[HSE06 hybrid DFT] rhombohedral perovskite LaAlO3, at a pressure of 6 GPa: theoretical Eg = 5.48 eV; vs measured: LaAlO3 (perovskite, R-3c) at ambient pressure: band gap = 5.6 eV
[DFT (PBEsol)] Pb3ZrTi2O9 (Pm, #6), +1.5% (001) biaxial strain (remark: doubtful): conduction-band effective mass = 1.01 mₑ
[WC] FeSb (P63/mmc), spins alternating (0001) planes: theoretical Eg = 0.00 eV
[rev-vdW-DF2] h-BN (P63/mmc), +1.6% uniaxial strain along [11-20], other dimensions held: strain energy per atom = 6.004 meV per atom, longitudinal stress in uniaxial tension (+) or compression (−) = 13.54 GPa